formula & space group & case & functional & remark & result \\
\hline
La2Zn4SnGe3 & P-4m2 & - & HISS & - & density of states within about 0.4 eV of the Fermi level 0.295 states/eV per atom \\
Ir2PdSi2 & P4/mbm & neutral Pd vacancy, 40-atom cell & r2SCAN meta-GGA & - & density of states within about 0.4 eV of the Fermi level 0.305 states/eV per atom \\
Ti$_{2}$Ni$_{2}$Zn$_{3}$ (10$\bar{1}$1) surface & No. 166 & slab thickness = 10.7 Å & r2SCAN meta-GGA & - & density of states within about 0.2 eV of the Fermi level 0.577 states/eV per atom \\
YNiIn$_{2}$ & No. 63 & - & r2SCAN+rVV10 & - & calculated band gap 0.00 eV \\
EuI$_{2}$ & No. 14 & - & HISS & - & calculated widest gap near the Fermi level 3.914 eV; calculated gap between filled and empty levels 3.914 eV; largest spin moment on one atom 6.982 μB \\
CaSnTeO$_{6}$ & No. 149 & - & r2SCAN meta-GGA & - & volume 13.5 Å³ per atom \\
Pt$_{6}$Cu$_{5}$Al (010) surface & No. 65 & slab thickness = 11.7 Å & DFT (PBEsol) & - & density of states within about 0.2 eV of the Fermi level 0.539 states/eV per atom \\
Pd2InAl & - & (110) film, about 9 Å thick, with Hf for the outermost Al & WC & - & calculated band gap 0.00 eV \\
NbFeNiGa & I-4m2 & (100) surface, 3.8 Å film & mBEEF & - & density of states within about 0.2 eV of the Fermi level 0.695 states/eV per atom \\
Fe$_{15}$Pd & No. 221 & neutral Pd-on-Fe antisite defect (site 1 of 4), simulation box of 32 atoms & PBEsol+DMFT & - & largest lasting moment of a d shell in the paramagnet 2.254 μB; largest instantaneous moment of a d shell 2.593 μB \\
PdNiGe & No. 129 & Fe substituting for Ni, doped with 12.5% iron & DFT (PBEsol) & - & density of states within about 0.4 eV of the Fermi level 0.375 states/eV per atom \\
Mn$_{2}$Ta$_{2}$O$_{7}$ & No. 12 & Hf substituting for Ta, 1 of 6 replaced & MGGAC & not the ground state & net spin moment of the cell 29 μB; largest spin moment on one atom 4.577 μB \\